| compound | space group | system | functional | remark | defect formation energy [eV] |
|---|---|---|---|---|---|
| B₂Te₅ | #87 | neutral Cu interstitial defect (Cuᵢ), 28-atom cell, Te-rich | RPBE | doubtful: it includes the strain energy of another functional's geometry | 0.85 |